{"formula": "tetragonal LaCo4B4(110) surface", "sg": "P4_2/n", "case": "spin-restricted", "xc": "r2SCAN", "E_surf [J/m²]": 1.9}
{"formula": "Nb3C3Sb", "sg": "Pmmm", "xc": "r2SCAN", "remark": "the magnetic order is undecided", "maximum on-site magnetic moment [Bohr magnetons]": 0.10, "μ0M [T]": 0.02, "magnitude of the spin polarisation P at the Fermi energy [%]": 1, "energetic preference for ferromagnetism over the lowest-lying alternative ordering [meV per magnetic atom]": 1}
{"formula": "CsVF5", "sg": "Pnma", "xc": "r²SCAN+U", "ΔEf [eV atom⁻¹]": -3.2}
{"formula": "monoclinic ScCoNi3As4", "sg": "Pm", "xc": "r²SCAN+rVV10", "density [g cm⁻³]": 7.16, "decomposition energy (negative if stable) [meV/atom]": 90, "crystal binding energy relative to isolated atoms [eV atom⁻¹]": 4.52, "electronic DOS g(EF) [per eV per atom]": 0.53}
{"formula": "orthorhombic VAu5BeSb3", "sg": "Pmm2", "xc": "r²SCAN+rVV10", "total magnetic moment per atom [μB per atom]": 0.0}
{"formula": "hexagonal CoIr2S5", "sg": "P6_3/mmc", "xc": "r²SCAN+rVV10", "mean atomic volume [Å³/atom]": 16}
{"formula": "monoclinic LaHfSbO5", "sg": "P2_1/c", "xc": "r²SCAN+rVV10", "mean atomic volume [Å³/atom]": 14}
{"formula": "CuFeSc2O6", "sg": "Pbam", "xc": "r²SCAN+U", "maximum on-site magnetic moment [Bohr magnetons]": 4.03, "μ0M [T]": 0.00, "energetic preference for ferromagnetism over the lowest-lying alternative ordering [meV per magnetic atom]": -7}